Computed values

amorphous HfO2 with 6.7 OH/nm², reaction O-H* + Hf(NEtMe)4 → O-Hf(NEtMe)3* + HNEtMe (Hf(NEtMe)4 = tetrakis(ethylmethylamido)hafnium), 1.19 nm² surface unit cell | r2SCAN+rVV10 (remark: not checked against measurements; crowded by its periodic images; one patch of a glass that a learned potential made) | reaction energy to the fully separated products, referenced to the separated reactants -2.32 eV
bare copper(111), bis(diethylamino)silane adsorbed on a full inhibitor layer of butanethiol (bound by BuSH → C4H9S* + ½ H2; 6.1 per nm²), 1.48 nm² surface unit cell | transition-state theory on optB88-vdW//r2SCAN+rVV10 (remark: not checked against measurements; with estimated vibrations) | common logarithm of k_des in s⁻¹ for the molecularly adsorbed species leaving intact at 150 °C 11.8
bare Ru(0001), reaction Ru(EtCp)2 → C14H17Ru* + H* (by C-H scission; Ru(EtCp)2 = bis(ethylcyclopentadienyl)ruthenium) at a full inhibitor layer of phenol (bound by phenol → C6H5O* + ½ H2; 2.5 per nm²), less one molecule per cell,, 1.57 nm² cell | r2SCAN+rVV10 (remark: an unconfirmed saddle) | partial charge of the reacting Ru atom at the transition state from Bader analysis 0.06 e | partial charge of the reacting C atom at the transition state from Bader analysis -0.32 e | partial charge of the reacting H atom at the transition state from Bader analysis -0.01 e
α-cristobalite SiO2(101) (Si-H coverage 4.9 nm⁻²), reaction Mo(CO)6 → Mo(CO)5* + CO, 1.63 nm² surface unit cell | r2SCAN+rVV10 | newly formed Mo-O bond length in the product 2.51 Å
dimerized Si(100)-(2×1) surface saturated with one Cl atom per dimer atom, reaction RuCp2 → Ru(C5H5)* + C5H5* (opening one of the surface's Si-Si bonds; RuCp2 = bis(cyclopentadienyl)ruthenium), 1.18 nm² surface unit cell | optB88-vdW//r2SCAN+rVV10 (remark: r2SCAN+rVV10 missed its lab check on barriers) | E_a from the adsorbed state 3.48 eV | TS energy relative to separated reactants 2.79 eV
clean TiSi2(001) with the C54 structure, reaction C4H9S* + H2 → BuSH + H* at a full inhibitor layer of butanethiol (bound by BuSH → C4H9S* + H*; 5.1 per nm²), A = 1.57 nm², P = 10 Pa | transition-state theory on optB88-vdW//r2SCAN+rVV10 (remark: r2SCAN+rVV10 missed its lab check on layers' densities and losses; a higher saddle may lie on the way; the loss may only thin the layer; the slab has a lower form) | log10 of the site-normalised net rate (s⁻¹) at 150 °C, parallel reactions not considered -15.8 | log10 of the site-normalised net rate (s⁻¹) at 250 °C, parallel reactions not considered -11.2 | log10 of the site-normalised net rate (s⁻¹) at 350 °C, parallel reactions not considered -8.1 | log10 of the site-normalised net rate (s⁻¹) at 450 °C, parallel reactions not considered -5.9
bare tungsten(110), reaction MoCl5 → MoCl4* + Cl* at a full inhibitor layer of aniline (bound by aniline → C6H6N* + ½ H2; 2.7 per nm²), 1.48 nm² surface unit cell | optB88-vdW//r2SCAN+rVV10 (remark: not checked against measurements; its electronic state is in doubt; other bonds change too; the inhibitors move aside, over an unknown barrier) | reaction energy with the products still adsorbed, referenced to the separated reactants -3.71 eV
bare molybdenum(110), reaction Mo(CO)6 → Mo(CO)6* (between the inhibitors) at a full inhibitor layer of trimethylamine (bound by NMe3 → C3H8N* + ½ H2; 3.3 per nm²), A = 1.54 nm², P = 10 Pa | transition-state theory on r2SCAN+rVV10 (remark: not checked against measurements; from a constrained structure, not a true saddle; the top may be a constrained point on the way into the layer; the top may be too high; with estimated vibrations) | log10 of the prefactor of the reaction from the adsorbed state in s⁻¹ at 250 °C 9.4 | log10 k_fwd (k_fwd in s⁻¹, adsorbed reactant) at 250 °C 11.5
clean TiN(100), reaction C2H5* → C2H4 + H* at a full inhibitor layer of iodoethane (bound by EtI → C2H5* + I*; 1.7 per nm²), 1.78 nm² surface unit cell | transition-state theory on rev-vdW-DF2//r2SCAN+rVV10 (remark: r2SCAN+rVV10 missed its lab check on layers' densities and losses) | forward activation energy from the Arrhenius equation at 250 °C 1.11 eV | log10 of the forward reaction rate constant in s⁻¹, T = 250 °C 2.5 | lg(k_rev/s⁻¹), T = 250 °C 9.3 | activation energy from the local Arrhenius slope for gaseous product desorption at 250 °C 0.60 eV | common logarithm of k_des in s⁻¹ for the volatile product at 250 °C 9.9
hexagonal La2O3(0001) surface with a hydroxyl density of 10.0 OH/nm², reaction [C6H6N]* + HfCl4 → Cl* + [C6H6N]HfCl3 at a full inhibitor layer of aniline (bound by aniline + OH* → C6H6N* + H2O; 3.3 per nm²), less one molecule per cell,, 1.20 nm² surface unit cell | ωB97M-V//r2SCAN+rVV10 (remark: not checked against measurements; the slab has a lower form; the surface has many forms, and lower ones may exist) | reaction energy to the fully separated products, referenced to the separated reactants -0.45 eV
bare platinum(111), reaction HfCl4 → HfCl3* + Cl* at a full inhibitor layer of butylphosphonic acid (bound by BuPO3H2 → PC4H10O3* + ½ H2; 4.8 per nm²), A = 1.67 nm², P = 10 Pa | transition-state theory on optB88-vdW//r2SCAN+rVV10 (remark: not checked against measurements; from a constrained structure, not a true saddle; the final products' energy is unknown; the inhibitors move aside, over an unknown barrier; with estimated vibrations) | log10 of the site-normalised net rate (s⁻¹) at 150 °C, parallel reactions not considered -20.3 | log10 of the site-normalised net rate (s⁻¹) at 250 °C, parallel reactions not considered -16.5 | log10 of the site-normalised net rate (s⁻¹) at 350 °C, parallel reactions not considered -13.9
wurtzite CoO(0001) with 5.7 bridging OH per nm² (a model of cobalt's native oxide), reaction O-H* + HfCl4 → O-HfCl3* + HCl at a full inhibitor layer of (dimethylamino)trimethylsilane (bound by SiMe3(NMe2) + H* → SiC3H9* + C2H7N; 2.8 per nm²), 1.40 nm² cell, gas at 10 Pa | transition-state theory on r2SCAN+rVV10 (remark: not checked against measurements; from a constrained structure, not a true saddle; other bonds change too; the inhibitors move aside, over an unknown barrier; the top may be a constrained point on the way into the layer; with estimated vibrations) | log10 of the site-normalised net rate (s⁻¹) at 150 °C, parallel reactions not considered -14.9 | log10 of the site-normalised net rate (s⁻¹) at 250 °C, parallel reactions not considered -12.5 | log10 of the site-normalised net rate (s⁻¹) at 350 °C, parallel reactions not considered -10.8
bare cobalt(0001), reaction Mo(cht)(CO)3 → C10H7MoO3* + H* (by C-H scission; Mo(cht)(CO)3 = tricarbonyl(cycloheptatriene)molybdenum), 0.84 nm² surface unit cell | rev-vdW-DF2//r2SCAN+rVV10 (remark: r2SCAN+rVV10 missed its lab check on barriers; a higher saddle may lie on the way; a lower path may exist; crowded by its periodic images; other bonds change too) | E_a from the adsorbed state 0.96 eV | TS energy relative to separated reactants -1.69 eV
OH-terminated a-MoO3 (4.1 OH/nm²) as a model for molybdenum native oxide, reaction [C2H5O]* + MoO2Cl2 → Cl* + [C2H5O]MoO2Cl at a full inhibitor layer of ethanol (bound by EtOH + OH* → C2H5O* + H2O; 3.4 per nm²), 1.46 nm² surface unit cell | rev-vdW-DF2//r2SCAN+rVV10 (remark: not checked against measurements; a structure isn't fully relaxed; from a constrained structure, not a true saddle; one patch of a glass that a learned potential made) | TS energy relative to separated reactants -0.23 eV | E_a from the adsorbed state 0.41 eV
amorphous Al2O3 with 7.2 OH per nm², reaction O-H* + MoO2Cl2 → O-MoO2Cl* + HCl at a full inhibitor layer of trimethoxy(phenyl)silane (bound by SiPh(OMe)3 + H* → SiC8H11O2* + CH4O; 1.8 per nm²), 1.11 nm² cell, gas at 10 Pa | transition-state theory on r2SCAN+rVV10 (remark: not checked against measurements; one patch of a glass that a learned potential made; the slab has a lower form; with estimated vibrations) | Arrhenius E_a of the reaction from the adsorbed state at 400 °C 0.90 eV | log10 of the prefactor of the reaction from the adsorbed state in s⁻¹ at 400 °C 13.2 | log10 k_fwd (k_fwd in s⁻¹, adsorbed reactant) at 400 °C 6.5 | lg(k_rev/s⁻¹), T = 400 °C 12.5 | log10 of the probability of reaction per gas-surface collision at 400 °C -5.9
2×1 reconstruction of the Si0.5Ge0.5 (100) surface terminated with one hydrogen per dimerized atom, reaction Ru(dmbd)(CO)3 → Ru(dmbd)(CO)2* + CO (Ru(dmbd)(CO)3 = tricarbonyl(2,3-dimethylbutadiene)ruthenium), 1.22 nm² surface unit cell | ωB97M-V//r2SCAN+rVV10 (remark: r2SCAN+rVV10 missed its lab check on barriers; one random arrangement of the alloy) | E_a from the adsorbed state 1.68 eV | TS energy relative to separated reactants 0.99 eV
clean NiSi(010) (Pnma setting, b the shortest axis), reaction [C4H9S]* + Ru(EtCp)2 → EtCp* + [C4H9S]Ru(EtCp) (Ru(EtCp)2 = bis(ethylcyclopentadienyl)ruthenium) at a full inhibitor layer of butanethiol (bound by BuSH → C4H9S* + H*; 4.4 per nm²), A = 1.13 nm², P = 10 Pa | transition-state theory on r2SCAN+rVV10 (remark: not checked against measurements; from a constrained structure, not a true saddle; the final products' energy is unknown; the slab has a lower form; with estimated vibrations) | log10 of the site-normalised net rate (s⁻¹) at 150 °C, parallel reactions not considered -57.8 | log10 of the site-normalised net rate (s⁻¹) at 250 °C, parallel reactions not considered -47.0 | log10 of the site-normalised net rate (s⁻¹) at 350 °C, parallel reactions not considered -39.7
amorphous WO3 with 4.1 OH per nm² (a model of tungsten's native oxide), carrying the product of O-H* + MoO2Br2 → O-MoO2Br* + HBr, reaction MoO2Br* + H2 → MoHO2* + HBr, 1.46 nm² cell, gas at 10 Pa | transition-state theory on r2SCAN+rVV10 (remark: not checked against measurements; one patch of a glass that a learned potential made) | log10 of the site-normalised net rate (s⁻¹) at 150 °C, parallel reactions not considered -9.9 | log10 of the site-normalised net rate (s⁻¹) at 250 °C, parallel reactions not considered -7.2 | log10 of the site-normalised net rate (s⁻¹) at 350 °C, parallel reactions not considered -5.4 | log10 of the site-normalised net rate (s⁻¹) at 450 °C, parallel reactions not considered -4.3
hydroxylated monoclinic ZrO2 (-111) surface with a bridging OH density of 4.5 nm⁻², reaction O-H* + MoO2(acac)2 → O-MoO2(acac)* + Hacac (MoO2(acac)2 = bis(acetylacetonato)dioxomolybdenum), A = 1.33 nm², P = 10 Pa | transition-state theory on r2SCAN+rVV10 (remark: this method missed its lab check on sticking probabilities; includes a rearrangement of the surface; with estimated vibrations) | Arrhenius E_a of the reaction from the adsorbed state at 250 °C 0.99 eV | log10 of the prefactor of the reaction from the adsorbed state in s⁻¹ at 250 °C 14.3 | log10 k_fwd (k_fwd in s⁻¹, adsorbed reactant) at 250 °C 4.8
Si(100)-(2×1), with one NH2 and one H on each dimer, and every NH2 on the same side of the row versus amorphous SiO2 with 4.1 OH per nm², initial uptake of HfCl4 with no inhibitor, precursor at 10 Pa | transition-state theory on rev-vdW-DF2//r2SCAN+rVV10 (no better than guessing on published processes) (remark: this method missed its lab check on sticking probabilities; first steps on ideal surfaces, not a film's selectivity; one patch of a glass that a learned potential made; the limits are for a further step that takes 1 s or no time; the slab has a lower form; this approach missed its lab check on selectivity; uptake on nitrided Si is rough) | lower estimate of log10 of the uptake rate on nitrided Si relative to that on SiO2 at 150 °C -2.1 | upper estimate of log10 of the uptake rate on nitrided Si relative to that on SiO2 at 150 °C 0.1
amorphous Si3N4 film surface with NH2 and NH site densities of 4.3 and 4.3 nm⁻², respectively, reaction NH2* + OctPO3H2 → C8H18O3P* + NH3 (OctPO3H2 = octylphosphonic acid), A = 2.33 nm², P = 10 Pa | transition-state theory on ωB97M-V//r2SCAN+rVV10 (remark: r2SCAN+rVV10 missed its lab check on sticking probabilities; its edge-sharing tetrahedra may be unusually reactive; one patch of a glass that a learned potential made; other bonds change too; the slab has a lower form) | log10 of the site-normalised net rate (s⁻¹) at 150 °C, parallel reactions not considered 3.9 | log10 of the site-normalised net rate (s⁻¹) at 350 °C, parallel reactions not considered 3.4 | log10 of the site-normalised net rate (s⁻¹) at 450 °C, parallel reactions not considered 2.1